DFT results

## chalcopyrite CdSb2Sn, face: (0 0 1)
DFT-r2SCAN results
share of the equilibrium shape on {001}: 0.0 %

## chalcopyrite ZnGeP2 (space group I-42d)
r²SCAN+rVV10 results
share of the equilibrium shape on {001}: 1.5 %

## GeIrLaO (space group #129)
DFT-r2SCAN results
share of the equilibrium shape on {001}: 2.1 %

## CdLi2Se4Si (space group #121)
r²SCAN+rVV10 results
remark: with most of the surface rearranged
share of the equilibrium shape on {001}: 6.7 %

## AgCsSn3 (space group #107), face: (0 0 1)
DFT-r2SCAN results
share of the equilibrium shape on {001}: 10.8 %

## stannite-type Cu2SiTe4Zn
r²SCAN+rVV10 results
share of the equilibrium shape on {001}: 9.7 %

## CdMgSe2 (space group #115)
r²SCAN+rVV10 results
share of the equilibrium shape on {001}: 3.7 %

## InO2Pb (space group #166), face: (0 0 1)
DFT-r2SCAN results
remark: with most of the surface rearranged
share of the equilibrium shape on {001}: 18 %

## Hf3Si2 (space group #127)
DFT-r2SCAN results
share of the equilibrium shape on {001}: 0.9 %

## O4ScV2 (space group #141)
DFT-r2SCAN results
remark: with most of the surface rearranged
share of the equilibrium shape on {001}: 0.0 %

## Ba7Sb3O2 (space group I4/mmm)
DFT-r2SCAN results
share of the equilibrium shape on {001}: 27 %

## ZnBeTe2 (space group P-4m2)
r²SCAN+rVV10 results
share of the equilibrium shape on {001}: 0.0 %

## tetragonal bilayer strontium ruthenate
DFT-r2SCAN results
share of the equilibrium shape on {001}: 39.6 %

## BrCu2S (space group #122)
DFT-r2SCAN results
share of the equilibrium shape on {001}: 0.0 %

## cadmium silicon phosphide (CdSiP2) (space group #115), face: (0 0 1)
r²SCAN+rVV10 results
share of the equilibrium shape on {001}: 2 %

## chalcopyrite CuGaS2 (space group I-42d)
DFT-r2SCAN results
share of the equilibrium shape on {001}: 0.0 %